{"compound": "sapphire (Al2O3)", "system": "Fe atom occupying an Al lattice site, charge +1, spin 1, about C1 symmetry, nucleus: Fe with 6 O at 1.84 to 1.92 Å, part of the defect and with the most spin", "method": "HSE06", "site spin magnetisation (Voronoi-cell integration) [electrons]": 2.012, "s-projected spin magnetization within the atom's PAW sphere [electrons]": 0.012, "site-projected net spin of p character (PAW sphere) [electrons]": 0.024, "integrated d spin density inside the atomic PAW sphere [electrons]": 1.975}
{"compound": "Te-substituted anatase TiO2 (1 Te on Ti sites per 8 formula units)", "system": "P-42m, cell relaxed at zero pressure, axes as in ideal anatase with a ≤ b", "method": "LDA", "remark": "the same calculation in r2SCAN+rVV10 missed its lab check; functionals disagree on whether it's polar; the gap is narrow, which makes responses unsure", "soft-mode fraction of the ionic dielectric constant along a": 0.36, "ratio of the soft-mode dielectric strength to the ionic permittivity along b": 0.36, "fraction of the c-axis ionic permittivity due to the soft mode": 0.26}
{"compound": "perovskite-type SrTiO3 in which lanthanum replaces 1 of the strontium atoms and aluminum replaces 1 of the titanium atoms in 4 formula units", "system": "(001) film strained to lattice-match LaNiO3, minimum-energy configuration among those sampled, P2 space group", "method": "LDA", "remark": "not checked against measurements; for one orientation of the dopants", "computed E_g [eV]": 2.09}
{"compound": "vacant Si site near the boundary between SiO2 and a Si(111) substrate", "system": "0.9 Å from interface 1 into the Si, bonds to 1 O and 3 Si", "method": "TASK", "remark": "one site in one model; shallow levels aren't counted; probably a metastable form", "q at E_F = E_CBM of Si [e]": -1}
{"compound": "monoclinic HfZrO4", "space_group": "Pc", "system": "complex formed by a N atom occupying an O lattice site and a vacancy on the O sublattice, ordered alloy, lowest-energy configuration for each charge state", "method": "DD-r2SCAN", "remark": "not checked against measurements", "relaxation volume at charge +1, Fermi level at the top of the valence band [Å^3]": 1.7, "relaxation volume (charge state +1, electron reservoir at the CBM) [Å^3]": 3.8, "linear strain dependence of the formation energy under in-plane biaxial tension on (001), defect charge +1, Fermi level pinned at the valence band edge [meV/%]": 33, "dE_f/dε (uniaxial stress ∥ [100], tensile ε > 0, q = +1, E_F = E_VBM) [meV/%]": 10}
{"compound": "Ti(N(CH3)2)2Cl2 adsorbed on Al-terminated γ-TiAl(110)", "method": "rev-vdW-DF2", "shortest Ti-Ti bond length at the adsorbate/surface interface [Å]": 2.81, "closest Ti(ads)–Al(surf) contact [Å]": 2.88, "closest N(ads)–Al(surf) contact [Å]": 1.96, "closest Cl(ads)–Al(surf) contact [Å]": 2.44, "r(Ti–N) within the adsorbate [Å]": 2.29, "r(C–N) within the adsorbate [Å]": 1.48}
{"compound": "amorphous In-Ga-Zn oxide (In:Ga:Zn = 1:1:2)", "system": "Ga atom (bonded to 4 O; 3.08 Å from the defect) at interstitial H (charge -1; as a hydroxyl; nearest metals Ga at 2.4 Å, In at 2.6 Å, Zn at 2.9 Å, Ga at 3.1 Å and Ga at 3.3 Å)", "method": "r2SCAN", "remark": "not checked against measurements; a learned potential made the glass; metals trap two of the electrons, and in HSE06 such forms are almost never as stable as charge +1; includes a lasting rearrangement of the glass; without the cell's charged background, about 0.2 eV higher per unit of positive charge; with the core hole its sign may differ", "Ga 1s XPS binding energy shift (initial-state approximation) referenced to the mean of all Ga sites in the defect-free film [eV]": 0.15, "initial-state chemical shift of the Ga 1s XPS binding energy from the same atom's defect-free value [eV]": -0.13}
{"compound": "Cu at the Σ13 symmetric tilt grain boundary of bcc Mo with boundary plane (510) and tilt axis [001]", "system": "Γ = 1/0.76 atoms/nm²", "method": "r2SCAN", "remark": "not checked against measurements", "segregation energy to the free surface, referenced to a substitutional solute in bulk Mo, without solute migration to another surface site after cleavage (negative favours segregation) [eV]": -1.43}
{"compound": "a regular C-C bond near the interface of SiO2 on the polar faces of 4H-SiC (model 4)", "system": "1.1 Å into the 4H-SiC from interface 1, the Si face, (0001), of 4H-SiC against SiO2, at a site bonded to 1 C + 3 Si", "method": "HSE06", "remark": "one site in one model", "net magnetic moment (spin only) in charge state -2 [Bohr magnetons]": 0.00, "shortest C-C distance across the vacancy in charge state -2 [Å]": 3.04}
{"compound": "Co substituting for Ru at the Σ3 (111)[1-10] symmetric tilt grain boundary in CsCl-type RuAl", "system": "3.24 solute atoms per nm²", "method": "r2SCAN + Landauer transport", "remark": "this method missed its lab check on pure metals' clean boundaries; the functionals differ widely on the added resistance; what a magnetic solute adds depends strongly on the functional; the functionals differ on the solute's moment; may not be converged", "spin-up areal resistance [fΩ m²]": 2.62, "spin-down specific resistance [fΩ m²]": 3.85}
{"compound": "hexagonal Ti", "space_group": "P6_3/mmc", "system": "N on an interstitial site at the deformation-type I2 stacking fault on (0001)", "method": "r2SCAN", "d_NN(N), lowest-energy fault site [Å]": 2.053, "nearest-neighbor distance of N far from the fault [Å]": 2.056, "ΔV_rel at a site remote from the fault plane [Å^3]": 4.3}
{"compound": "gas-phase dissociative electron attachment e⁻ + Mo(NtBu)H2 → Mo(NtBu)H⁻ + H", "method": "r2SCAN-D4//ωB97X-D3(BJ)", "remark": "not checked against measurements; a ground state's spin is unsure", "thermochemical reaction threshold ΔE(0 K) [eV]": 2.14}
{"compound": "adsorbate-free Ir (111) facet", "system": "surface Ir atom (bonded to 9 Ir, and to Cl of the adsorbate; level with the adsorbate-free surface's top heavy atom; one of 4 alike) beside reacted GaCl3 (split into Cl2Ga (on Ir) and Cl (on Ir)), adsorbate coverage of 0.98 per nm²", "method": "RPBE ΔSCF on r2SCAN+rVV10 geometries", "remark": "its lab check passed, but had no case like this; other products may be lower", "BE(Ir 4f7/2) relative to the Fermi edge with single-line experimental calibration [eV]": 60.48, "binding energy offset of the iridium 4f7/2 photoemission peak from the substrate's own peak [eV]": -0.33}
{"compound": "amorphous mixed oxide of indium, gallium and zinc in the atomic proportions 4:1:1", "system": "In atom (neighbours O at 2.09, 2.09, 2.11, 2.14 and 2.17 Å; nearest metal In at 3.14 Å; 2.36 Å from the defect) at an O vacancy (charge +1; the missing O was bonded to 3 In and 2 Zn; nearest metals In at 2.4 Å, Zn at 2.4 Å, In at 2.5 Å, Zn at 2.5 Å and In at 2.6 Å)", "method": "HSE06 on r2SCAN geometries", "remark": "a learned potential made the glass; it may ionize in a larger cell; this form is never the stable one in HSE06", "s-projected atomic spin population (PAW sphere) [electrons]": 0.003, "spin-up minus spin-down p occupancy of the atom's PAW sphere [electrons]": 0.002, "on-site d spin population (PAW sphere) [electrons]": 0.001}
{"compound": "β-SiC", "system": "F atom occupying a C lattice site, 3C polytype, charge +2, spin 1/2, about C3v symmetry, nucleus: Si with 3 C at 1.81 to 1.82 Å, with the most spin, mean of 3 alike", "method": "HSE06", "remark": "probably depends on the cell's size; the isotropic part lacks core polarization", "isotropic part of the ²⁹Si hyperfine tensor [MHz]": -26.1, "anisotropic ²⁹Si hyperfine constant b (A∥ = a + 2b) [MHz]": -13.9}
{"compound": "bare (110) face of tungsten", "system": "reaction HfCp2Me2 → C12H15Hf* + H* (by C-H scission; HfCp2Me2 = bis(cyclopentadienyl)dimethylhafnium), 1.13 nm² supercell", "method": "r2SCAN+rVV10", "remark": "this method missed its lab check on barriers; a higher saddle may lie on the way; a lower path may exist; the adsorbed molecule has a nearly broken bond", "barrier height measured from the adsorbed state [eV]": 2.75}